Calculated properties

Calculations on the 12 O atoms (those within 4 Å of the defect) at an O vacancy (charge +2; the missing O was bonded to 3 In; nearest metals In at 2.0 Å, In at 2.3 Å, Zn at 3.3 Å, In at 3.3 Å and In at 3.6 Å) in non-crystalline In-Zn oxide of metal composition In:Zn = 2:1 with r²SCAN (remark: not checked against measurements; a learned potential made the glass; the structure isn't a minimum in HSE06; includes a lasting rearrangement of the glass; without the cell's charged background, about 0.2 eV higher per unit of positive charge) yield a mean O 1s binding energy shift in the initial-state approximation, relative to the same atoms without the defect of -0.10 eV.